Simulation summary

bare Ti(0001) surface, reaction ZnEt2 → ZnEt* + Et* (dissociative adsorption), 1.19 nm² simulation cell
functional: RPBE//r2SCAN+rVV10
remark: not checked against measurements; its electronic state is in doubt; r2SCAN+rVV10's magnetism here may be an artefact
energy change on going from the separated reactants to the product: -1.37 eV
reaction energy ΔE, separated reactants → product, at the most favorable site found: -1.85 eV

transfer of one H atom from adsorbed cyclo[C(CHCH2)CCHCHCH] to the surface, giving cyclo[C(CHCH2)CCCHCH]*, on the aluminum-terminated (100) facet of NiAl
functional: rev-vdW-DF2
remark: not checked against measurements
energy change of the surface reaction, each species adsorbed on its own: -0.04 eV

β-ZrF4(100), ligand transfer F* + CH3COOH → CH3COO* + HF, which hands CH3COO to a top Zr atom (originally bonded to 6 F), 1.54 nm² cell
functional: HSE06-D3(BJ)//r2SCAN+rVV10
remark: not checked against measurements; the product has a lower form
reaction energy ΔE = E(separated products) − E(separated reactants): 0.29 eV
desorption energy of the product molecule: 0.84 eV

N(CH3)2(ads) → CH3NCH2(ads) + H(ads) on RuAl(110) with mixed Al/Ru termination
functional: RPBE//rev-vdW-DF2
remark: not checked against measurements
energy change of the surface reaction, each species adsorbed on its own: -0.59 eV

Ge(100)-(2×1), with one Cl on each dimer atom, etch step (*Ge)2(*GeCl)GeCl + F(g) → (*Ge)2GeClF + *GeCl• (F• breaking the Ge-Ge dimer bond), 1.28 nm² cell
functional: r2SCAN+rVV10
remark: not checked against measurements
energy change from the separated reactants to the product: -3.04 eV
ΔE_rxn (separated reactants → product, most favourable site found): -3.31 eV

the reaction Ir(CH2CHCH2)(CO)3* → Ir(CH2CHCH)(CO)3* + H* on Ir(100)
functional: RPBE//rev-vdW-DF2
remark: this method puts whole depositions too far uphill
energy change of the surface reaction, each species adsorbed on its own: -0.38 eV

decomposition of SiH4* to SiH3* + H* on Ru/Si-terminated RuSi(110) in the CsCl structure type, preloaded with 8.2 Cl/nm², periodic surface cell of 0.97 square nanometres
functional: rev-vdW-DF2
remark: not checked against measurements; the surface itself rearranges; the layer rearranges into a lower form than its reference; the layer has a lower arrangement that the search missed; the search may have missed a lower arrangement of the layer
energy change of the surface reaction, each species adsorbed on its own: 0.11 eV

SiClN(CH3)2* → N(CH3)2* + SiCl* on Co/Si-terminated CoSi2(110)
functional: RPBE//rev-vdW-DF2
remark: not checked against measurements
energy change of the surface reaction, each species adsorbed on its own: -0.70 eV

reaction Zr(cyclo[CCHCHCHCH])Cl3* → ZrCl3* + cyclo[CCHCHCHCH]* on Si-terminated ZrSi2(021) (axes c < a < b)
functional: rev-vdW-DF2
remark: this method puts whole depositions too far uphill
energy change of the surface reaction, each species adsorbed on its own: -0.33 eV

otherwise hydrogen-covered diamond (111) surface, reaction BH2* → BH* + H* (decomposition of an adsorbed fragment; the group's H moves to a surface C atom that is two bonds from its site) at two neighbouring top atoms (C-BH2 and bare C), computational cell spanning 0.88 nm^2
functional: HSE06-D3(BJ)//r2SCAN+rVV10 with a CCSD(T) cluster correction
remark: not checked against measurements
energy change of the reaction: 0.03 eV

Si(111), with one H on each top Si atom, etch step (*Si)SiBr3 + Br(g) → *Si• + SiBr4(g) (Br• breaking the last Si-Si back bond; once the site has reacted with 2 HBr), 1.15 nm² cell
functional: HSE06-D3(BJ)//r2SCAN+rVV10
remark: not checked against measurements; the path was followed in a higher electronic state; without the halogen atom's spin-orbit coupling
E(adsorbed products) − E(separated reactants): -2.38 eV

reaction SiH2Cl2* → SiH2Cl* + Cl* on Si-terminated PtSi(011) (axes b < a < c) precovered with 3.8 CH2CHCH2 per nm², periodic surface cell of 1.58 square nanometres
functional: optB88-vdW//rev-vdW-DF2
remark: not checked against measurements
energy change of the surface reaction, each species adsorbed on its own: -0.85 eV

dissociation of adsorbed CHOH into adsorbed COH and H on Mo/Si-terminated tetragonal MoSi2(110)
functional: r2SCAN+rVV10//rev-vdW-DF2
remark: not checked against measurements
energy change of the surface reaction, each species adsorbed on its own: -0.34 eV

Si3H8(ads) → SiH3SiH2SiH2(ads) + H(ads) on tetragonal WSi2(112) (Si termination, Si precoverage 9.6 nm⁻²), periodic surface cell of 1.24 square nanometres
functional: optB88-vdW//rev-vdW-DF2
remark: not checked against measurements; the surface itself rearranges
energy change of the surface reaction, each species adsorbed on its own: -0.75 eV

dissociation of adsorbed CH3CHCH into CH3CCH* and H* on Si-terminated Mo5Si3(110)
functional: r2SCAN+rVV10//rev-vdW-DF2
remark: not checked against measurements
energy change of the surface reaction, each species adsorbed on its own: -0.54 eV

elementary step CH3C(CH2)(CH3)N* → CH3C(CH2)CH3* + N* on the N-precovered (14.8 per nm²) Si-terminated Mo3Si(110) surface, periodic surface cell of 1.35 square nanometres
functional: r2SCAN+rVV10//rev-vdW-DF2
remark: not checked against measurements; the surface itself rearranges; the layer rearranges into a lower form than its reference; the layer has a lower arrangement that the search missed; may include a further rebuilding of the surface
energy change of the surface reaction, each species adsorbed on its own: 1.65 eV